Simulation summary

baddeleyite-type HfO$_{2}$, W$_\text{Hf}$, total magnetization (μB): 0 for q = +2, 1 for q = +1 | DFT-HSE06 (remark: such barriers missed their lab check, and real ones can be far lower) | E$_{b}$ (Marcus), electron capture, q = +2 1.09 eV
Si-I, S$_\text{Si}$-Ni$_\text{i}$ associate, total magnetization (μB): 0 for q = +2, 1 for q = +1 | DFT-HSE06 (remark: other motions may carry the capture; such barriers missed their lab check, and real ones can be far lower) | E$_{b}$ (Marcus), electron capture, q = +2 0.74 eV